| formula | case | theory | minimum Pd–As interatomic distance in charge state 0 [Å] | Δr(Pd) from the lattice site, q = 0 [Å] | minimum Pd–As interatomic distance in charge state -2 [Å] | Δr(Pd) from the lattice site, q = -2 [Å] |
|---|---|---|---|---|---|---|
| luzonite-type AlGa<sub>3</sub>As<sub>4</sub> | Pd replacing Ga, ordered alloy | HSE06 | 2.40 | 0.26 | 2.44 | 0.00 |